DFT results

orthorhombic PdNiCo6 (Pmm2) was studied in optPBE-vdW (remark: doubtful: it includes the strain energy of another functional's geometry), where its mixing enthalpy with respect to P-6m2 Co3Ni and P-6m2 Co3Pd equals 0.491 meV per atom.